With r2SCAN, we obtain for a Ga atom (bonded to 4 O; 3.81 Å from the defect) at an O vacancy (charge +2; the missing O was bonded to 1 Ga and 2 Zn; nearest metals Zn at 2.1 Å, Zn at 2.3 Å, Ga at 2.9 Å, Zn at 3.1 Å and Zn at 3.2 Å) in amorphous InGaZnO_x (In/Ga/Zn molar ratio 1/1/4) (remark: such values missed their lab check; a learned potential made the glass) a quadrupole coupling C_Q of ⁷¹Ga of -13.0 MHz and a field-gradient asymmetry η of 0.58.

With PBEsol, we obtain for the band of the bend of CH bonded to two C and Hf (mixed with the C-C stretch of CH bonded to two C and Hf; the highest in wavenumber of 5 such; 2 modes per cell) at the reacting site after the step O-Hf(C5H5)(NMe2)(OH)* + H2O → O-Hf(C5H5)(OH)2* + HNMe2 (earlier: HfCp(NMe2)3 binds at O-H and loses NMe2 as HNMe2, then H2O replaces the grafted group's NMe2 with OH, releasing HNMe2) on α-cristobalite SiO2(101) surface with 4.9 single silanol groups per nm² (1.6 nm² surface cell) (remark: not checked against measurements; the product may have lower forms) an infrared intensity (per cell, field normal to the surface) of 0.7 km/mol.

With HSE06 + transition-state theory with r2SCAN prefactors, we obtain for an O vacancy in amorphous InGaZnO4 of low density (5.24 g/cm³) (mean over sites) (remark: a learned potential made the glass; not checked against measurements) a log10 of the lowest-barrier hop's rate per second (charge +2, the vacancy moves, at 100 °C) of 3.1 and a log10 of the lowest-barrier hop's rate per second (charge +2, the vacancy moves, at 250 °C) of 5.9.

With PBE0-D3(BJ)//ωB97X-D3(BJ), we obtain for the gas-phase dissociation TeMePh → TeMe + Ph (remark: not checked against measurements) a bond dissociation energy at 0 K of 2.64 eV.

Calculations on a single Ir adatom on Pt(111) under 1.5% of biaxial tension with r2SCAN+rVV10 (remark: this method missed its lab check on metal adatoms; functionals disagree on its spin; the slab's magnetism may be an artefact) yield an adsorption energy from the free atom (negative if bound) of -5.337 eV.

Calculations on one Kr atom in amorphous LaAlO3 network (transition state at a single cell's bottleneck: centre to nearest atom of the empty glass 1.81 Å, shortest guest–glass separation Kr···O 2.56 Å) with r2SCAN+rVV10 (remark: a learned potential made the glass; bonds of the glass change; what the saddle joins is unconfirmed; the barrier is only a lower bound for its path; a lower path may be missing) yield a harmonic wavenumber of the guest with the glass held still (highest mode) of 200 cm-1 and a harmonic wavenumber of the guest with the glass held still (2nd highest mode) of 130 cm-1.

Calculations on the carbon–magnesium complex (CO–MgZr) in monoclinic zirconium(IV) oxide [P2_1/c] (charge +1, spin 1/2, on the O site with 3 Zr at a mean 2.09 Å, about C1 symmetry, nucleus: Zr with 7 O at 2.05 to 2.30 Å, 3.0 Å from the atom with the most spin) with HSE06 (remark: this charge is never the stable one; the isotropic part is numerically unsure by about 3 MHz; the isotropic part lacks core polarization) yield a principal ⁹¹Zr hyperfine value (smallest in size) of -22.3 MHz, a principal ⁹¹Zr hyperfine value (middle in size) of -23.0 MHz and a principal ⁹¹Zr hyperfine value (largest in size) of -32.5 MHz.

Calculations on interstitial Ru in ZrSiO4 [I41/amd] with HSE06 (remark: a lower state may be missing; a charge may not be stable; this method missed its lab check on levels) yield a zero phonon line (hole capture at charge +1) of 4.03 eV, a relaxation energy (hole capture at charge +1) of 1.74 eV, a mean phonon energy (hole capture at charge +1) of 59 meV, a lower bound on the Huang Rhys factor (hole capture at charge +1) of 29.5, a classical barrier to nonradiative capture (hole capture at charge +1) of 0.76 eV and an emission peak if radiative (hole capture at charge +1) of 2.30 eV.

With harmonic transition-state theory on optB88-vdW//rev-vdW-DF2, we obtain for the reaction AlCl3* → AlCl2* + Cl* on Al-terminated γ-TiAl(110) precovered with 6.6 I per nm² (supercell area of 1.37 nm²) (remark: the same calculation in rev-vdW-DF2 missed its lab check on clean surfaces' barriers; the surface itself rearranges; the barrier may be far too high, as the path may not begin at the reactant's lowest pose; may include a further rebuilding of the surface; may be too fast, as any rise to the separated fragments isn't counted) a log10 of the forward rate constant in s⁻¹ (200 °C) of 1.5, a log10 of the forward rate constant in s⁻¹ (300 °C) of 3.3 and a log10 of the forward rate constant in s⁻¹ (400 °C) of 4.5.

Calculations on N on O's site next to Na on Zn's site in wurtzite ZnO [P63mc] (charge +4, C1 symmetry, local vibrational mode: the 3rd highest of 5 found about its light atoms) with r2SCAN (remark: its lab check passed, but had no case like this; further local modes may be missing) yield an isotope shift of the harmonic wavenumber (¹⁵N in place of ¹⁴N at the defect's N) of -4.7 cm-1.

With HSE06-D3(BJ) on r2SCAN+rVV10 geometries, we obtain for an AbC BcA-stacked parallel CdCl2-on-SnSe2 heterobilayer (bottom-up stacking notation, uppercase anions, strained into a commensurate 1×1 cell) (remark: not checked against measurements) an electrostatic potential step (vacuum above minus below) of 50.0 mV.

Calculations on Al(CH3) on RuAl(110) with mixed Al/Ru termination (supercell area of 1.01 nm²) with rev-vdW-DF2 yield a work function (8.9 per nm²) of 4.54 eV, a mean Bader charge per adsorbate (8.9 per nm²) of 1.05 e, a work function (9.9 per nm²) of 4.41 eV and a mean Bader charge per adsorbate (9.9 per nm²) of 1.03 e.

Calculations on a Si vacancy near the interface of SiO2 on the polar faces of 4H-SiC (model 3) (0.6 Å into the 4H-SiC from interface 1, the Si face, (0001), of 4H-SiC against SiO2, at a site bonded to 3 C + 1 O, Fermi level at the VBM of 4H-SiC, against Si) with HSE06 (remark: one site in one model; not checked against measurements) yield a formation energy (charge -1) of 9.58 eV.

Calculations on a C atom (bonded to H and 2 C) of intact adsorbed Ir(acac)3 on bare Ir(111) (coverage 0.63 per nm²) with r2SCAN ΔSCF on r2SCAN+rVV10 geometries (remark: not checked against measurements) yield an initial-state part of the C 1s shift (relative to C bonded to H and 2 C in gaseous Ir(acac)3, after adding the adsorbate-free surface's work function) of 2.02 eV.

With r2SCAN on r2SCAN+rVV10 geometries, we obtain for a surface Hf atom (bonded to 6 O, and to Cl of the adsorbate; 1.3 Å below the adsorbate-free surface's top heavy atom; one of 3 alike) beside the adsorbed product of the step SiCl4 → SiCl3* + Cl* on pristine (-111) facet of m-HfO2 (adsorption density 0.76 nm⁻²) (remark: the product may have lower forms) a Bader charge of Hf (ground state) of 2.62 e, a Bader charge of Hf (with the core hole, counting its charge) of 2.74 e and a range of the initial-state Hf 4f7/2 shifts over the like atoms (highest less lowest) of 0.41 eV.

Calculations on the first intermediate of Si-Si bond rupture in the silicon model cluster SiH2(SiH3)-SiH3 by OH⁻ in water (no further explicit waters, etchant at 1 mol/L, associative path; at this point: adduct) with B3LYP-D4/C-PCM yield a Si-Si distance (bond to the leaving group) of 2.650 Å, a Si-O distance (new bond) of 1.781 Å and an angle between the new bond and the bond to the leaving group of 174 degrees.